First-principles data

compound, symmetry, system, functional, remark, result
"one Ag atom on suspended graphene with a H-saturated double vacancy, each of its 4 edge atoms bearing one H", -, -, RPBE on r2SCAN+rVV10 geometries, the same calculation in r2SCAN+rVV10 missed its lab check, "binding energy at the most stable site, relative to the free atom (positive = bound) -0.06 eV; energy at the penetration transition state, referenced to the free atom 2.73 eV; ΔE_min (ref. adatom on pristine sheet) -0.18 eV; saddle-point energy for permeation through the sheet, relative to an adatom on the pristine sheet 2.49 eV"
amorphous indium gallium zinc oxide with an atomic ratio of In:Ga:Zn = 3:2:1, -, "In atom (bonded to 6 O; 3.66 Å from the defect) at an O vacancy (charge +2; the missing O was bonded to 2 In and 1 Zn; nearest metals In at 2.3 Å, In at 2.6 Å, Zn at 2.8 Å, Ga at 2.9 Å and Ga at 3.4 Å)", DFT-r2SCAN, "not checked against measurements; a learned potential made the glass; without the cell's charged background, about 0.2 eV higher per unit of positive charge; with the core hole its sign may differ", initial-state In 1s binding energy relative to the average for indium in the defect-free film 0.24 eV; defect-induced initial-state shift in the In 1s binding energy of the same atom -0.01 eV
single adatom of W on Ru(0001) with one quarter of its top-layer sites taken by Sn, -, -, DFT-PBEsol, the added element's arrangement is assumed, energy change for site exchange with a surface atom -2.273 eV
interstitial H at the Σ3 (112)[1-10] symmetric tilt grain boundary in CsCl-type IrAl, -, one solute atom per 0.88 nm², DFT-r2SCAN, not checked against measurements, "Rice-Wang change in cleavage work per impurity atom (negative when embrittling), impurity left in place on cleavage -1.30 eV; Δ(2γ_int), solute left at its as-cleaved site -0.24 J m-2; bulk-to-free-surface segregation energy of an interstitial solute in IrAl, solute left as cleaved (negative ⇒ segregation favoured) -2.35 eV"
clean (111) facet of Cu, -, "reaction [C5H7O2]* + HfCp(NMe2)3 → NMe2* + [C5H7O2]Hf(C5H5)(NMe2)2* (HfCp(NMe2)3 = (cyclopentadienyl)tris(dimethylamido)hafnium) at a full inhibitor layer of acetylacetone (enol) (bound by Hacac → C5H7O2* + ½ H2; 2.7 per nm²), less one molecule per cell,, lateral cell area: 1.48 nm²", r2SCAN+rVV10, not checked against measurements; an unconfirmed saddle, ΔETS (vs. separated reactants) -0.23 eV; barrier height measured from the adsorbed state 0.91 eV
a (100) superlattice of rutile TiO2 and HfO2, -, "3 and 1 cation planes in turn, stress-free, space group P2, the ideal rutile cell's axes", DFT-PBEsol, "the same calculation in r2SCAN+rVV10 missed its lab check; the cell is polar, so this may be a frozen ferroelectric's response; undoped rutile TiO2 comes out much too soft", soft-mode frequency (E ∥ a) 161 1/cm; frequency of the soft mode polarized along b 161 1/cm; frequency of the soft mode polarized along c 188 1/cm; relative weight of the soft mode in the phonon part of the permittivity (E ∥ a) 0.35; proportion of the ionic dielectric response along b arising from the soft phonon 0.30; c-axis soft-mode contribution normalized to the c-axis ionic dielectric constant 0.15
amorphous indium gallium zinc oxide with an atomic ratio of In:Ga:Zn = 5:1:3, -, O vacancy (charge +1), LAK on r2SCAN geometries, not checked against measurements; a learned potential made the glass; such forms are almost never the stable ones; most sites may ionize in a larger cell; some sites aren't minima in HSE06; some sites ionize in HSE06, "mean overall electron spin resonance rms line width due to In, Ga and H hyperfine structure across 15 sites 166.3 mT; rms width of the whole ESR spectrum from In, Ga and H hyperfine splittings (smallest of 15 sites) 18.7 mT; σ of the entire EPR pattern (In, Ga and H hfs), max of 15 sites 425.2 mT; standard deviation (1σ) across 15 sites of the overall rms ESR linewidth from In, Ga and H hyperfine coupling 134.1 mT"
"SiF4 adsorbed on chlorinated rutile TiO2(110), with 2.6 terminal Cl and 2.6 bridging Cl per nm²", -, "coverage 0.87 per nm², intact", r2SCAN+rVV10, "at best metastable, as a reacted form is lower in r2SCAN+rVV10", d_min(F_ads-Ti_surf) 2.39 Å; largest change in Si-F bond length on adsorption 0.023 Å
"CHCCHCHCC(ads) → CHCCH(ads) + CHCC(ads) on IrSi(011) with Si termination, axes b < a < c", -, -, rev-vdW-DF2, not checked against measurements, reaction energy with each species adsorbed separately 0.77 eV
diamond cubic Si, Fd3̄m, "defect pair of C in an interstitial position and C in an interstitial position, charge -1, spin 1/2, about Cs symmetry, nucleus: Si with 4 Si at 2.32 to 2.36 Å, 3.14 Å from the atom with the most spin, mean of 2 alike", PBEsol on HSE06 geometries, -, Voronoi atomic spin population ρ 0.030 electrons
anatase TiO₂ co-doped with 4 Ga and 4 Sb on Ti sites per 8 formula units, -, "lowest-energy configuration found, relaxed to zero stress, space group P2/c, parent anatase axes with a ≤ b", DFT-PBEsol, not checked against measurements, "unit-cell edge length a 3.901 Å; b-axis length 3.901 Å; lattice parameter c 9.649 Å; formula-unit volume 36.70 Å^3; largest deviation of α, β or γ from 90° 0.1 degrees"
splitting of GaS(g) into atomic gallium and atomic sulfur, -, -, ωB97M-V//ωB97X-D3(BJ), not checked against measurements, bond cleavage energy at 0 K 3.51 eV
clean surface of InGaZnO₄ in the amorphous phase, -, "intact adsorbed TaCl5, adsorption density 0.86 nm⁻²", r2SCAN on r2SCAN+rVV10 geometries, "one small patch, and a learned potential made the glass; partly dissociated, with a bond stretched by over 18%; a bond of the surface opens", vacuum-level shift upon adsorption (vs. the adsorbate-free surface) 0.17 eV
C₂H₅ adlayer on the Ir(111) surface, -, simulation cell of 1.03 nm² in the surface plane, r2SCAN+rVV10//rev-vdW-DF2, -, "adsorbate formation energy averaged over the layer, 6.8 nm⁻², with chemical potentials set by CH₄(g) and H₂(g) 1.10 eV; adsorbate formation energy averaged over the layer, 7.8 nm⁻², with chemical potentials set by CH₄(g) and H₂(g) 1.29 eV; adsorbate formation energy averaged over the layer, 8.7 nm⁻², with chemical potentials set by CH₄(g) and H₂(g) 1.58 eV"
rearranged clean β-Ga₂O₃(010) + 15.3 adsorbed HF per nm², -, "removal of one surface atom as GaF3(g), lateral cell area of 1.37 nm²", rev-vdW-DF2//r2SCAN+rVV10, "not checked against measurements; a rebuilt layer, which a real surface needn't reach; an upper bound", "lowest-energy removal cost among the sites examined, any ligands taken off the surface 2.36 eV"
polar orthorhombic (Pca21) ZrO2 with La on 12.5% of the cation sites and Ta on 12.5% of the cation sites, -, "stress-free, one quasi-random Zr24La4Ta4O64 cell, uniform polarization reversal through the tetragonal structure", DFT-PBEsol, the same calculation in r2SCAN+rVV10 missed its lab check; the polar phase is strongly distorted; real films switch at far lower fields, "intrinsic coercive field from the maximum slope of the switching path, forward 4.4 MV/cm; backward intrinsic coercive field (maximum-slope estimate from the switching path) 6.0 MV/cm"
model 2 of the SiO₂/Si(001) interface, -, O atom (bonded to 2 Si at 1.62 to 1.64 Å with an angle of 144°; 3.5 Å from the defect's centre; 2.8 Å into the Si from the interface) at a regular Si-Si bond with added H (charge 0; spin moment 1 μB; 1.8 Å into the Si from the interface) in a stack, HSE06 ΔSCF, "atoms' shifts narrowly missed their lab check; one small model of the interface; the mean of any spin-split line; atoms move off their sites; the passivant doesn't stay bonded at the defect; the named bond stays whole, and another breaks", ΔEB(O 1s) relative to the same atom in the defect-free system -0.15 eV
gas-phase dissociative electron attachment e⁻ + MoCl(PMe3) → Mo(PMe3) + Cl⁻, -, -, r2SCAN-D4//ωB97X-D3(BJ), not checked against measurements; a ground state's spin is unsure, 0 K thermochemical threshold energy 1.45 eV
near-interface O vacancy with incorporated H in the HfO₂/Si(001) stack, -, "0.3 Å into the amorphous HfO2 from interface 1, the upper (001) face of Si against HfO2", DFT-r2SCAN, one site in one model; the defect moves or rebonds away from this site; a nearby site is lower; not checked against measurements, "energy released on binding a free H atom, with the defect in charge state 0 both before and after 1.85 eV"
"AlN(101̄0), outermost Al atoms each bonded to one NH₂, outermost N atoms each bonded to one H", -, "reaction N-AlMe(OiPr)* + H → N-AlMe(OCMe2)* + H2 (hydrogen abstraction by a radical; following N-H* + AlMe2(OiPr) → N-AlMe(OiPr)* + CH4; the grafted Al is bonded to one N and one NH2 of the surface), 0.93 nm² slab cell", rev-vdW-DF2//r2SCAN+rVV10, not checked against measurements, "energy of the separated products relative to the separated reactants -0.70 eV; reaction energy ΔE, separated reactants → adsorbed products (before desorption) -0.77 eV; desorption energy E_des (gaseous product) 0.07 eV"
uncharged aqueous species [PtCl₃(OH)(H₂O)₂], -, "geometry: octahedral, multiplicity: 1", ωB97M-V/SMD//B3LYP-D4 with no outer waters, -, smallest Pt–Cl Wiberg bond index (WBI) 0.47; highest Wiberg bond index (WBI) between Pt and Cl 0.64; WBI of the Pt–O(hydroxide) bond 0.64; Pt–OH2 Wiberg bond index 0.27
amorphous SiO2 with 4.1 OH per nm², -, "reaction [C2H3O2]* + Ti(NMe2)4 → NMe2* + [C2H3O2]Ti(NMe2)3 (Ti(NMe2)4 = tetrakis(dimethylamido)titanium) at a full inhibitor layer of acetic acid (bound by AcOH + OH* → C2H3O2* + H2O; 3.4 per nm²), less one molecule per cell,, 1.45 nm² cell", r2SCAN+rVV10, not checked against measurements; an unconfirmed saddle; one patch of a glass that a learned potential made; the slab has a lower form, ΔETS (vs. separated reactants) -0.11 eV; barrier height measured from the adsorbed state 0.70 eV
amorphous indium gallium zinc oxide with an atomic ratio of In:Ga:Zn = 4:1:1, -, "O atom (bonded to 4 In; 2.38 Å from the defect) at an O vacancy (charge +2; the missing O was bonded to 4 In; nearest metals In at 2.2 Å, In at 2.2 Å, In at 2.7 Å, In at 3.4 Å and In at 3.7 Å)", HSE06 on r2SCAN geometries, such values missed their lab check; a learned potential made the glass; includes a lasting rearrangement of the glass, C_Q (e²qQ/h) of ¹⁷O -3.18 MHz
the reaction Al(CH3)2ClF* → Al(CH3)2F* + Cl* on Al/Rh-terminated RhAl(110), -, -, r2SCAN+rVV10//rev-vdW-DF2, this method puts whole depositions too far uphill, reaction energy with each species adsorbed separately -0.46 eV